Calculated properties

Task: estimate the DFT (PBEsol) result for Zn3AuAl2 in #166 (keeping the Mg2AuZn3 lattice).
Answer: ρλ along the c-axis 6.203 10⁻¹⁶ Ω m²

Task: estimate the r2SCAN meta-GGA result for In2La3Si in #164.
Answer: ρλ along the c-axis 25.82 10⁻¹⁶ Ω m²

Q: What does DFT (PBEsol) give for MgSc3Ru2 in P4/mmm?
A: The ρλ along the c-axis is 11.14 10⁻¹⁶ Ω m².

Q: What does r2SCAN meta-GGA give for Ni2La2SiP in #187 (remark: doubtful: two programs disagree under PBEsol)?
A: The ρλ along the c-axis is 458.1 10⁻¹⁶ Ω m².